First-principles data

| Compound | Space group | Theory | Remark | Zr2Si2SO7–Sn2Si2SO7 mixing energy (Cm endmembers as reference) [meV/atom] |
|---|---|---|---|---|
| Zr3SnSi4S2O14 | Pm | SCAN | doubtful: it includes the strain energy of another functional's geometry | -10.58 |